At the DFT-LDA level, Zn-site Ga in ScZnInO4 (R3m, no. 160) (sublattice concentration 1/4) (remark: doubtful) shows a total spin moment ms of the cell of 0.109 μ_B and a highest spin magnetic moment among all atomic sites of 0.025 μ_B.
According to DFT (PBE), Mg-site Cu in alpha-MgSO4 (x_Cu = 16.7%) has a total spin moment ms of the cell of 1 μ_B and a highest spin magnetic moment among all atomic sites of 0.646 μ_B.
At the r2SCAN+D3(BJ) level, In-site Cd (next to 1 In and 3 Se) in ordered InTe0.5Se0.5 (P63mc, no. 186) (sublattice concentration 1/16) (remark: doubtful: the moment doesn't fit the electron count, so bands are partly filled on this k-mesh) shows a total spin moment ms of the cell of 0.556 μ_B and a highest spin magnetic moment among all atomic sites of 0.031 μ_B.
According to DFT (PBE), a neutral Ta antisite on the Cr site in CrTaO4 (Cmmm, no. 65) (-3% biaxial strain in the (001) plane ({001} in the parent tetragonal cell), 24-atom supercell) (remark: doubtful: the moment doesn't fit the electron count, so bands are partly filled on this k-mesh) has a total spin moment ms of the cell of 10.37 μ_B and a highest spin magnetic moment among all atomic sites of 2.901 μ_B.
At the r2SCAN+rVV10 level, a neutral N vacancy (site 1 of 5) in Al2B3N5 (Cm, no. 8) (periodic cell with 30 atoms) shows a total spin moment ms of the cell of 1 μ_B and a highest spin magnetic moment among all atomic sites of 0.166 μ_B.
According to DFT (PBEsol), Se-site As (next to 3 Ge) in a sheet of GeSb2Se4 (sublattice concentration 1/16) (remark: doubtful: the moment doesn't fit the electron count, so bands are partly filled on this k-mesh) has a total spin moment ms of the cell of 0.556 μ_B and a highest spin magnetic moment among all atomic sites of 0.073 μ_B.
At the DFT (PBE) level, S-site P in a sheet of WSSe (sublattice concentration 1/12) shows a total spin moment ms of the cell of 1 μ_B and a highest spin magnetic moment among all atomic sites of 0.171 μ_B.
According to hybrid DFT (HSE06), Ga-site Si (site 1 of 2) in ordered Al0.75Ga0.25N (P3m1, no. 156) (x_Si = 25%) (remark: doubtful) has a total spin moment ms of the cell of 0.494 μ_B and a highest spin magnetic moment among all atomic sites of 0.122 μ_B.
According to DFT (PBEsol), In substituting for Hf (site 1 of 2) in Hf2ZrTiO8 (Pm) (1 in 4) has a total spin moment ms of the cell of 1 μ_B and a highest spin magnetic moment among all atomic sites of 0.202 μ_B.
At the DFT (PBE) level, a neutral N vacancy (site 1 of 4) in ScAl5N6 (R3, no. 146) (periodic cell with 24 atoms) (remark: doubtful) shows a total spin moment ms of the cell of 0.440 μ_B and a highest spin magnetic moment among all atomic sites of 0.030 μ_B.
According to DFT (PBE), Sn-site Sb (site 1 of 2) in ordered ZrSnS3.5Se0.5 (P3m1, no. 156) (x_Sb = 16.7%) (remark: doubtful) has a total spin moment ms of the cell of 0.125 μ_B and a highest spin magnetic moment among all atomic sites of 0.020 μ_B.
At the DFT (PBEsol) level, Al-site Ga in MnFe2Al (Immm, no. 71) (+0.75% equibiaxial strain in (100) ∥ cubic {110}, replacing 1 in every 8) shows a total spin moment ms of the cell of 0.032 μ_B and a highest spin magnetic moment among all atomic sites of 2.131 μ_B.
According to DFT (r2SCAN), O-site H in CaCl2-type TiO2 (12.5% H-doped, under -1.5% (100) epitaxial strain) has a total spin moment ms of the cell of 0.996 μ_B and a highest spin magnetic moment among all atomic sites of 0.413 μ_B.
At the hybrid DFT (HSE06) level, a neutral Mo vacancy (next to 6 Se) in a sheet of ordered MoSe1.75S0.25 (periodic cell with 36 atoms) (remark: doubtful) shows a total spin moment ms of the cell of 2 μ_B.
At the DFT (PBEsol) level, a neutral Ni antisite on the Sn site (10-fold site) in Zr2PtNiSn2 (R3m, no. 160) (periodic cell with 24 atoms) (remark: doubtful) shows a total spin moment ms of the cell of 0.150 μ_B and a highest spin magnetic moment among all atomic sites of 0.028 μ_B.
At the PW91 level, a neutral Cd vacancy (site 3 of 3) in CdZnO2 (P3m1) (36-atom cell) (remark: doubtful: the moment doesn't fit the electron count, so bands are partly filled on this k-mesh) shows a total spin moment ms of the cell of 1.746 μ_B and a highest spin magnetic moment among all atomic sites of 0.330 μ_B.
According to DFT (PBEsol), N-site C (site 2 of 6) in YScInN3 (Cm, no. 8) (sublattice concentration 1/12) has a total spin moment ms of the cell of 0.917 μ_B and a highest spin magnetic moment among all atomic sites of 0.280 μ_B.
At the hybrid DFT (HSE06) level, a neutral Sb vacancy (site 6 of 6) in GaAl5Sb6 (Cm, no. 8) (periodic cell with 36 atoms) shows a total spin moment ms of the cell of 1 μ_B and a highest spin magnetic moment among all atomic sites of 0.070 μ_B.
At the PBE+rVV10L level, Sn-site Bi in TiSnS3Se (P3m1, no. 156) (sublattice concentration 1/4) (remark: doubtful: the moment doesn't fit the electron count, so bands are partly filled on this k-mesh) shows a total spin moment ms of the cell of 0.556 μ_B and a highest spin magnetic moment among all atomic sites of 0.061 μ_B.
At the DFT (r2SCAN) level, Ca-site Rb in rorisite (CaFCl) (sublattice concentration 1/8) shows a total spin moment ms of the cell of 0.999 μ_B and a highest spin magnetic moment among all atomic sites of 0.213 μ_B.
According to DFT (PBEsol), Cd-site Mn (site 6 of 6) in Cd6S3SeTe2 (P3m1, no. 156) (sublattice concentration 1/18) (remark: doubtful: the moment doesn't fit the electron count, so bands are partly filled on this k-mesh) has a total spin moment ms of the cell of 4.893 μ_B and a highest spin magnetic moment among all atomic sites of 3.986 μ_B.
At the DFT (PBE) level, Al-site Cd in ordered InAl0.5Ga0.5O3 (R3, no. 146) (sublattice concentration 1/4) shows a total spin moment ms of the cell of 1 μ_B and a highest spin magnetic moment among all atomic sites of 0.085 μ_B.
According to DFT-LDA, a neutral Cd antisite on the Mn site in CdMnO2 (C2/m, no. 12) (periodic cell with 32 atoms) has a total spin moment ms of the cell of 4.981 μ_B and a highest spin magnetic moment among all atomic sites of 4.607 μ_B.
According to DFT (PBEsol), Te-site Bi in Mn3Se2Te (P-3m1, no. 164) (sublattice concentration 1/6) (remark: doubtful) has a total spin moment ms of the cell of 0.126 μ_B and a highest spin magnetic moment among all atomic sites of 3.964 μ_B.
According to DFT (PBE), Hf-site La in tetragonal HfO2 (sublattice concentration 1/8) has a total spin moment ms of the cell of 1 μ_B and a highest spin magnetic moment among all atomic sites of 0.092 μ_B.
According to DFT (PBE), Ag-site Co in chalcopyrite AgAlS2 (sublattice concentration 1/8) has a total spin moment ms of the cell of 2 μ_B and a highest spin magnetic moment among all atomic sites of 1.829 μ_B.
At the DFT-LDA level, a neutral Sb vacancy in rhombohedral Sb2Te3 (R-3m) (35-atom cell) (remark: doubtful) shows a total spin moment ms of the cell of 0.000 μ_B and a highest spin magnetic moment among all atomic sites of 0.000 μ_B.
At the PW91 level, Cu-site Co in NaCuO (I4/mmm, no. 139) (sublattice concentration 1/12) (remark: doubtful) shows a total spin moment ms of the cell of 2 μ_B.
According to PBEsol+U, Bi substituting for Te (next to 2 Cd, 1 Mg and 1 Zn) in MgCd2ZnTe4 (Amm2) (1 in 16) (remark: doubtful: the moment doesn't fit the electron count, so bands are partly filled on this k-mesh) has a total spin moment ms of the cell of 0.515 μ_B and a highest spin magnetic moment among all atomic sites of 0.184 μ_B.
According to rev-vdW-DF2, a neutral Bi vacancy (site 2 of 3) in ScGeBi3Te7 (P3m1) (36-atom cell) (remark: doubtful: the moment doesn't fit the electron count, so bands are partly filled on this k-mesh) has a total spin moment ms of the cell of 0.585 μ_B and a highest spin magnetic moment among all atomic sites of 0.052 μ_B.
According to DFT (r2SCAN), a neutral Ge vacancy in ordered Si1.5Ge1.5N4 (R3, no. 146) (periodic cell with 28 atoms) has a total spin moment ms of the cell of 4 μ_B and a highest spin magnetic moment among all atomic sites of 0.567 μ_B.
According to DFT (r2SCAN), a neutral W vacancy (next to 6 S) in WSTe (P-6m2, no. 187) (periodic cell with 36 atoms) (remark: doubtful: the moment doesn't fit the electron count, so bands are partly filled on this k-mesh) has a total spin moment ms of the cell of 0.527 μ_B and a highest spin magnetic moment among all atomic sites of 0.131 μ_B.